At the r²SCAN molecular dynamics level, the recoil ejection of SiH2 from the surface of Si(110) with one H on every top Si atom and 1.6 per nm² of further H added (COM kick to SiH$_2$ along the outward normal, E$_{recoil}$ = 6.839 eV, 2 Si-Si bonds to slab, group's Si at depth 1.30 Å from topmost atom, A$_{cell}$ = 1.25 nm², T = 0 K, one run) shows a peak restoring force on the SiH$_2$ group of 3.65 eV/Å, an outward normal displacement Δz of SiH$_2$ at the force maximum of 1.14 Å, an emission angle θ with respect to the surface normal as the SiH$_2$ comes clear of 22 degrees, an E$_{trans}$,∥(SiH$_2$) on clearing the surface of 0.08 eV, a rovibrational kinetic energy of SiH$_2$ as it clears the surface of 0.04 eV and a lattice kinetic energy as the departing SiH$_2$ clears the slab of 0.49 eV.

According to r²SCAN+rVV10, Cl-terminated Ge(100)-(2×1), one Cl per dimer atom, after substituting F for 4.7 Cl per nm² (1.28 nm^2 surface supercell) has a mean QTAIM (Bader) atomic charge of added F bonded to 1 Ge of -0.69 e and a mean F-Ge bond distance for added F coordinated to 1 Ge of 1.735 Å.

According to ωB97M-V/C-PCM//B3LYP-D4, the H$_3$O⁺ acid hydrolysis of the Si-H bond in Si(SiH$_3$)F$_2$-H in aqueous solution (Si cluster model) (associative pathway, 3 additional explicit waters, etchant concentration 1 mol/L) (remark: this method missed its lab check; in ωB97M-V/SMD it lies below a neighboring minimum, so is no barrier from that side; probably too high, as the hydronium must stay beside the bond) has a free energy of the hydrogen-transfer transition state TS2 with respect to the isolated reactants at 25 °C of 81.7 kJ mol⁻¹.

According to PBEsol, rutile TiO2 with 1 Mg for Ti and 2 Sb for Ti in 16 formula units (lowest arrangement found, stress-free, space group P1, the ideal rutile cell's axes a ≤ b) (remark: not checked against measurements; the rutile cell can't hold a distortion that may lower it; functionals disagree on whether it's polar; undoped rutile TiO2 comes out much too soft; includes local shifts around the defects) has a mean polar displacement Δ_Ti along a of 0.003 Å, an avg. Ti polar shift ∥ b of 0.054 Å and a mean polar off-centring of titanium along the c axis of 0.000 Å.

At the PBEsol level, C atoms dispersed at random in the lattice interstices of orthorhombic RhSi [Pnma] (concentration of 6.0 per 100 host sites) (remark: the interstitials may not be on their most stable site; a cell changed shape, which a film might not allow) shows a root mean square deviation (RMSD) of atomic positions from the lattice sites of 0.17 Å, a maximum principal strain relative to the perfect crystal at equal volume, in any cell, ±2 percentage points of 8.9 %, an average number of Si neighbors per interstitial atom of 2 and an average number of Rh neighbors per interstitial atom of 3.

At the r²SCAN-D4//ωB97X-D3(BJ) level, the gas-phase dissociative electron attachment e⁻ + Zr(OMe)4(SMe2) → Zr(OMe)4⁻ + Me2S (remark: not checked against measurements) shows a thermochemical onset at 0 K of 0.76 eV.

At the harmonic transition-state theory on RPBE//rev-vdW-DF2 level, HCOOH* → HCOO* + H* on Ru(10$\bar{1}$5) precovered with 0.6 cymene nm⁻² (1.69 nm² cell, cymene: p-cymene) (remark: the search may have missed a lower arrangement of the layer) shows a log10 k$_b$ (s⁻¹ per site, unit coverages) at 300 °C of -3.5.

According to PBE0-D4//rev-vdW-DF2, solid Sc(C13H28N3)3 (C13H28N3 has SMILES CC(C)N=C([N-]C(C)C)N(C(C)C)C(C)C) (molecular crystal, space group P21/c, 4 formula units per primitive cell, hypothetical packing copied from the Ce analogue) (remark: the same calculation in rev-vdW-DF2 missed its lab check on differences between like compounds) has a sublimation energy excluding zero-point and thermal contributions of 138.8 kJ mol⁻¹, a ΔH$_{sub}$(298 K) estimated as ΔE$_{static}$ − 2RT of 133.9 kJ mol⁻¹ and a dispersion component (D4) of the static energy of sublimation of 176.8 kJ mol⁻¹.